* tetragonal ScFe4P2 (P42/mnm, tetragonal): r2SCAN meta-GGA F_vib including zero-point energy at 50 K 42 meV/atom, F_vib including zero-point energy at 100 K 40 meV/atom, F_vib including zero-point energy at 200 K 27 meV/atom, F_vib including zero-point energy at 298 K 4 meV/atom, F_vib including zero-point energy at 600 K -107 meV/atom, F_vib including zero-point energy at 1000 K -313 meV/atom
* cubic Ca3Cr2Si3O12 (Ia-3d, cubic): r2SCAN+U F_vib including zero-point energy at 50 K 85 meV/atom, F_vib including zero-point energy at 100 K 85 meV/atom, F_vib including zero-point energy at 200 K 79 meV/atom, F_vib including zero-point energy at 298 K 68 meV/atom, F_vib including zero-point energy at 600 K 1 meV/atom, F_vib including zero-point energy at 1000 K -140 meV/atom
* rhombohedral RbEuO2 (R-3m, rhombohedral): r2SCAN meta-GGA F_vib including zero-point energy at 50 K 39 meV/atom, F_vib including zero-point energy at 100 K 35 meV/atom, F_vib including zero-point energy at 200 K 18 meV/atom, F_vib including zero-point energy at 298 K -8 meV/atom, F_vib including zero-point energy at 600 K -132 meV/atom, F_vib including zero-point energy at 1000 K -354 meV/atom
* Ba3BiO3Cl3 (Pnma): r2SCAN+rVV10 F_vib including zero-point energy at 50 K 34 meV/atom, F_vib including zero-point energy at 100 K 29 meV/atom, F_vib including zero-point energy at 200 K 7 meV/atom, F_vib including zero-point energy at 298 K -25 meV/atom, F_vib including zero-point energy at 600 K -164 meV/atom, F_vib including zero-point energy at 1000 K -408 meV/atom
* Na4BeAlSi4O12Cl (I-4): r2SCAN meta-GGA F_vib including zero-point energy at 50 K 86 meV/atom, F_vib including zero-point energy at 100 K 85 meV/atom, F_vib including zero-point energy at 200 K 77 meV/atom, F_vib including zero-point energy at 298 K 62 meV/atom, F_vib including zero-point energy at 600 K -15 meV/atom, F_vib including zero-point energy at 1000 K -169 meV/atom
* CrSiF6 (P-1): r2SCAN+U F_vib including zero-point energy at 50 K 68 meV/atom, F_vib including zero-point energy at 100 K 66 meV/atom, F_vib including zero-point energy at 200 K 57 meV/atom, F_vib including zero-point energy at 298 K 40 meV/atom, F_vib including zero-point energy at 600 K -47 meV/atom, F_vib including zero-point energy at 1000 K -218 meV/atom
* JDF-L1 (Na2TiSi4O11·2H2O): r2SCAN meta-GGA F_vib including zero-point energy at 50 K 125 meV/atom, F_vib including zero-point energy at 100 K 123 meV/atom, F_vib including zero-point energy at 200 K 115 meV/atom, F_vib including zero-point energy at 298 K 101 meV/atom, F_vib including zero-point energy at 600 K 30 meV/atom, F_vib including zero-point energy at 1000 K -113 meV/atom
* AlTaO4 (Pbcn): r2SCAN meta-GGA F_vib including zero-point energy at 50 K 80 meV/atom, F_vib including zero-point energy at 100 K 80 meV/atom, F_vib including zero-point energy at 200 K 74 meV/atom, F_vib including zero-point energy at 298 K 62 meV/atom, F_vib including zero-point energy at 600 K -7 meV/atom, F_vib including zero-point energy at 1000 K -153 meV/atom
* tetragonal CoCrWO6 (P42nm, tetragonal): r2SCAN+U F_vib including zero-point energy at 50 K 78 meV/atom, F_vib including zero-point energy at 100 K 77 meV/atom, F_vib including zero-point energy at 200 K 72 meV/atom, F_vib including zero-point energy at 298 K 59 meV/atom, F_vib including zero-point energy at 600 K -12 meV/atom, F_vib including zero-point energy at 1000 K -160 meV/atom
* monoclinic AlIrBr6 (C2, monoclinic): r2SCAN+rVV10 F_vib including zero-point energy at 50 K 28 meV/atom, F_vib including zero-point energy at 100 K 23 meV/atom, F_vib including zero-point energy at 200 K 2 meV/atom, F_vib including zero-point energy at 298 K -31 meV/atom, F_vib including zero-point energy at 600 K -175 meV/atom, F_vib including zero-point energy at 1000 K -424 meV/atom
* hexagonal scandium fluoride (P6/mmm, hexagonal): r2SCAN meta-GGA F_vib including zero-point energy at 50 K 52 meV/atom, F_vib including zero-point energy at 100 K 49 meV/atom, F_vib including zero-point energy at 200 K 37 meV/atom, F_vib including zero-point energy at 298 K 15 meV/atom, F_vib including zero-point energy at 600 K -90 meV/atom, F_vib including zero-point energy at 1000 K -286 meV/atom
* spinel Y2ZnSe4: r2SCAN+rVV10 F_vib including zero-point energy at 50 K 25 meV/atom, F_vib including zero-point energy at 100 K 20 meV/atom, F_vib including zero-point energy at 200 K -2 meV/atom, F_vib including zero-point energy at 298 K -36 meV/atom, F_vib including zero-point energy at 600 K -183 meV/atom, F_vib including zero-point energy at 1000 K -438 meV/atom